Simulation summary

DFT-PBEsol predicts that Pb2HfTiO6 [P4mm, no. 99] has a formation energy of -2.6 eV per atom.